First-principles data

[TM] MnSb4Se7 in C2/m, no. 12, point defect V_Sb (q = 0) (7-fold site), 36-site supercell (remark: not the ground state): total magnetic moment per cell = 12.01 μ_B, maximum local spin moment = 4.054 μ_B
[MACE-MPA-0 (machine-learned potential)] InPd3(0001) slab in P63/mmc, no. 194, 6.8 Å thick film: γ_surf = 1.16 J/m2